r²SCAN+rVV10 run on Sm12Ni27Sb20 (Pmm2) finished: density = 8.92 g/cm3, formation energy ΔE_cp relative to the most competing phases = -3 meV per atom, electronic density of states at the Fermi level N(E_F) = 0.50 per eV per atom